Simulation summary

Ga12FeY4 in Im-3m, cubic
functional: PBEsol
remark: doubtful
density of states within about 0.4 eV of the Fermi level: 0.379 states/eV per atom
spin polarisation near the Fermi level: -24.12 %

In5Ru4La9 in I4/mmm, tetragonal, zinc atom occupying an indium lattice site (8-fold site), site fraction 1/10
functional: HISS
density of states within about 0.4 eV of the Fermi level: 0.498 states/eV per atom